Formula & Symmetry & System & Theory & Remark & Result \\
\hline
gas-phase reaction Te(tBu)2 → Te(tBu) + tBu & - & - & a collision-limit estimate on ωB97M(2)//PBE0-D3(BJ) & not checked against measurements; spin-orbit coupling is treated only roughly & upper limit of log10 k∞ (k∞ in s⁻¹) at 200 °C -1.9; upper limit of log10 k∞ (k∞ in s⁻¹) at 300 °C 2.0; upper limit of log10 k∞ (k∞ in s⁻¹) at 400 °C 4.7 \\
Sc-doped antipolar orthorhombic Pbca Hf$_{0.5}$Zr$_{0.5}$O$_2$ with 6.25% Sc on the cation sites and 1.56% charge-compensating O vacancies on the O sites & - & polar-phase (001) in-plane lattice, ε$_∥$ = 0%, this phase in its lowest-energy epitaxial orientation, single quasirandom Hf$_{15}$Zr$_{15}$Sc$_2$O$_{63}$ supercell & r2SCAN+rVV10 & not checked against measurements & pseudocubic lattice parameter, shortest axis 5.022 Å; intermediate-length cell edge in the pseudocubic setting 5.040 Å; longest cell edge in the pseudocubic setting 5.241 Å \\
non-crystalline RuO$_2$ skin on Ru(0001) carrying 3.8 OH groups per nm² (native oxide of ruthenium, modelled) & - & reaction BuSH → SBu* + H* (by S-H scission; BuSH = butanethiol), surface cell area 1.57 nm² & r2SCAN+rVV10 & one patch of a glass that a learned potential made & newly formed H-O bond length in the product 1.02 Å \\
cyclo[CH(SiCl$_2$)CHCHCHCH](a) → Cp(a) + SiCl$_2$(a) step on a Mo$_3$Si(110) slab with Si termination & - & - & rev-vdW-DF2 & this method missed its lab check; the barrier may be far too high, as the path may not begin at the reactant's lowest pose & activation energy (E$_a$) relative to the adsorbed reactant state 1.00 eV \\
GaN & P6$_3$mc, hexagonal & WZ structure, constant hydrostatic P = 4 GPa, (0001)[1$\bar{1}$00] shear loading, other σ$_{ij}$ relaxed, stress and strain referenced to the unsheared crystal at P & RPBE & - & shear force per unit deformed area at 21% shear strain 15.3 GPa; shear force per unit deformed area at 24.5% shear strain 16.8 GPa; shear force per unit deformed area at 28% shear strain 17.9 GPa; shear force per unit deformed area at 31.5% shear strain 18.6 GPa; shear force per unit deformed area at 35% shear strain 18.6 GPa \\
M-phase (P21/c) ZrO$_2$ ($\bar{1}$11) film with 8 layers of metal ions and vacuum on both sides & - & 4 H$_2$O adsorbed on each surface per 44 Å² cell & one-shot HSE06 on r2SCAN+rVV10 orbitals and geometries & not checked against measurements; some molecules are loosely bound and turn easily; sensitive to the arrangement of H & change in ionization potential relative to the bare film (from the bulk VBM, averaged over both surfaces) -1.56 eV \\
hydroxylated monoclinic HfO2(-111), with 2.3 terminal OH and 2.3 bridging OH per nm² & - & surface Hf atom (bonded to 6 O, and to Cl of the adsorbate; 1.8 Å below the adsorbate-free surface's top heavy atom; one of 2 alike) beside intact adsorbed SiCl4, coverage 0.76 per nm² & PBEsol ΔSCF on r2SCAN+rVV10 geometries & its lab check passed, but had no case like this; at best metastable, as a reacted form is lower; less sure for a transition metal in a compound & Hf 4f7/2 binding energy shift relative to the substrate peak 0.05 eV \\
gas-phase reaction Fe(C2Me2)(CO)4 → Fe(CO)4 + butyne & - & C2Me2: 2-butyne, butyne: 2-butyne & a collision-limit estimate on CCSD(T)//PBE0-D3(BJ) & not checked against measurements; a ground state's spin is unsure; a large T1 diagnostic & upper limit of log10 k∞ (k∞ in s⁻¹) at 200 °C 3.6; upper limit of log10 k∞ (k∞ in s⁻¹) at 300 °C 6.4; upper limit of log10 k∞ (k∞ in s⁻¹) at 400 °C 8.4 \\